Simulation summary

formula, space group, method, result
rhombohedral SnSbSe, #166, r2SCAN+rVV10, field gradient Vzz (Sn) -7.10 ×10²¹ V/m²; field gradient's asymmetry (Sn) 0.00; field gradient Vzz (Sb) -6.42 ×10²¹ V/m²; field gradient's asymmetry (Sb) 0.00; quadrupole coupling size (Sb) 84.3 MHz; highest NQR line (Sb) 25.3 MHz
BaNi(PO4)2, P-3, r2SCAN+U, field gradient Vzz (Ba) 7.90 ×10²¹ V/m²; field gradient's asymmetry (Ba) 0.00; quadrupole coupling size (Ba) 45.1 MHz; highest NQR line (Ba) 22.5 MHz; field gradient Vzz (Ni) -1.25 ×10²¹ V/m²; field gradient's asymmetry (Ni) 0.00
Y(CO3)(OH), P212121, r2SCAN, field gradient Vzz (C) 3.06 ×10²¹ V/m²; field gradient's asymmetry (C) 0.08
monoclinic C4H12F10N2Th2, #14, r2SCAN+rVV10, field gradient Vzz (N) -2.53 ×10²¹ V/m²; field gradient's asymmetry (N) 0.86; quadrupole coupling size (N) 1.25 MHz; highest NQR line (N) 1.21 MHz; field gradient Vzz (Th) 16.0 ×10²¹ V/m²; field gradient's asymmetry (Th) 0.51
LiMn3Br8, R-3m, r2SCAN+U+rVV10, field gradient Vzz (Li) 0.00 ×10²¹ V/m²; field gradient Vzz (Mn) 0.30 ×10²¹ V/m²; field gradient's asymmetry (Mn) 0.16; quadrupole coupling size (Mn) 2.43 MHz; highest NQR line (Mn) 0.724 MHz
trigonal ZrPd2P2, #164, r2SCAN, field gradient Vzz (Zr) 1.03 ×10²¹ V/m²; field gradient's asymmetry (Zr) 0.00; quadrupole coupling size (Zr) 4.40 MHz; highest NQR line (Zr) 1.32 MHz; field gradient Vzz (P) 0.13 ×10²¹ V/m²; field gradient's asymmetry (P) 0.00
hexagonal CuAuSb3, #188, r2SCAN, field gradient Vzz (Cu) -0.59 ×10²¹ V/m²; field gradient's asymmetry (Cu) 0.00; quadrupole coupling size (Cu) 3.13 MHz; highest NQR line (Cu) 1.57 MHz; field gradient Vzz (Sb) -11.3 ×10²¹ V/m²; field gradient's asymmetry (Sb) 0.07
triclinic C10H9Cl2N3Zn, #2, r2SCAN+rVV10, field gradient Vzz (Zn) -3.33 ×10²¹ V/m²; field gradient's asymmetry (Zn) 0.57; quadrupole coupling size (Zn) 9.81 MHz; highest NQR line (Zn) 2.79 MHz
monoclinic Ag2PoSe3, #15, r2SCAN+rVV10, field gradient Vzz (Po) 10.5 ×10²¹ V/m²; field gradient's asymmetry (Po) 0.84
tetragonal Ni5Zn2Ge, #139, r2SCAN, field gradient Vzz (Zn) -1.49 ×10²¹ V/m²; field gradient's asymmetry (Zn) 0.00; quadrupole coupling size (Zn) 4.40 MHz; highest NQR line (Zn) 1.32 MHz; field gradient Vzz (Ge) -0.31 ×10²¹ V/m²; field gradient's asymmetry (Ge) 0.00
tetragonal CaLa4S5, #87, r2SCAN+rVV10, field gradient Vzz (Ca) 0.87 ×10²¹ V/m²; field gradient's asymmetry (Ca) 0.00; quadrupole coupling size (Ca) 0.853 MHz; highest NQR line (Ca) 0.183 MHz; field gradient Vzz (La) 1.49 ×10²¹ V/m²; field gradient's asymmetry (La) 0.26
monoclinic AgAsSeS, #6, r2SCAN, field gradient Vzz (Se) -28.8 ×10²¹ V/m²; field gradient's asymmetry (Se) 0.24; field gradient Vzz (S) 13.8 ×10²¹ V/m²; field gradient's asymmetry (S) 0.09; quadrupole coupling size (S) 23.2 MHz; highest NQR line (S) 11.6 MHz
tetragonal K2MnBr2F2, #139, r2SCAN+U, field gradient Vzz (F) 6.86 ×10²¹ V/m²; field gradient's asymmetry (F) 0.24
tetragonal Ba2InAl7, #115, r2SCAN, field gradient Vzz (Ba) 3.20 ×10²¹ V/m²; field gradient's asymmetry (Ba) 0.13; quadrupole coupling size (Ba) 18.3 MHz; highest NQR line (Ba) 9.15 MHz; field gradient Vzz (In) -10.5 ×10²¹ V/m²; field gradient's asymmetry (In) 0.00
tetragonal CrHfN2, #141, r2SCAN, field gradient Vzz (N) 2.72 ×10²¹ V/m²; field gradient's asymmetry (N) 0.72; quadrupole coupling size (N) 1.34 MHz; highest NQR line (N) 1.25 MHz
hexagonal Y3CoGa5, #189, r2SCAN, field gradient Vzz (Y) -4.29 ×10²¹ V/m²; field gradient's asymmetry (Y) 0.08; field gradient Vzz (Co) 2.53 ×10²¹ V/m²; field gradient's asymmetry (Co) 0.00; quadrupole coupling size (Co) 25.7 MHz; highest NQR line (Co) 5.50 MHz
monoclinic Ti4RhPt3, #6, r2SCAN, field gradient Vzz (Rh) 4.05 ×10²¹ V/m²; field gradient's asymmetry (Rh) 0.54
monoclinic Li4VBr6F, #8, r2SCAN+U+rVV10, field gradient Vzz (V) 6.91 ×10²¹ V/m²; field gradient's asymmetry (V) 0.57; quadrupole coupling size (V) 8.68 MHz; highest NQR line (V) 1.80 MHz; field gradient Vzz (F) 1.53 ×10²¹ V/m²; field gradient's asymmetry (F) 0.92
tetragonal Sc2NiGe2, #127, r2SCAN, field gradient Vzz (Sc) -1.87 ×10²¹ V/m²; field gradient's asymmetry (Sc) 0.05; quadrupole coupling size (Sc) 9.97 MHz; highest NQR line (Sc) 2.14 MHz; field gradient Vzz (Ni) -6.24 ×10²¹ V/m²; field gradient's asymmetry (Ni) 0.00
delafossite LuAgO2, -, r2SCAN, field gradient Vzz (O) 5.71 ×10²¹ V/m²; field gradient's asymmetry (O) 0.00; quadrupole coupling size (O) 3.53 MHz; highest NQR line (O) 1.06 MHz
hexagonal Sc4C2TeS, #187, r2SCAN, field gradient Vzz (C) 0.31 ×10²¹ V/m²; field gradient's asymmetry (C) 0.00; field gradient Vzz (Te) 1.95 ×10²¹ V/m²; field gradient's asymmetry (Te) 0.00; field gradient Vzz (S) 1.43 ×10²¹ V/m²; field gradient's asymmetry (S) 0.00
trigonal Tl2TcF6, #164, r2SCAN, field gradient Vzz (F) 10.3 ×10²¹ V/m²; field gradient's asymmetry (F) 0.14
CsPaWO6, Imma, r2SCAN, field gradient Vzz (Cs) 0.55 ×10²¹ V/m²; field gradient's asymmetry (Cs) 0.75; quadrupole coupling size (Cs) 0.046 MHz; highest NQR line (Cs) 0.009 MHz; field gradient Vzz (Pa) -5.30 ×10²¹ V/m²; field gradient's asymmetry (Pa) 0.87
Ba8BiAs3I4, R-3m, r2SCAN+rVV10, field gradient Vzz (Bi) 12.1 ×10²¹ V/m²; field gradient's asymmetry (Bi) 0.00; quadrupole coupling size (Bi) 123 MHz; highest NQR line (Bi) 20.5 MHz; field gradient Vzz (As) 2.96 ×10²¹ V/m²; field gradient's asymmetry (As) 0.48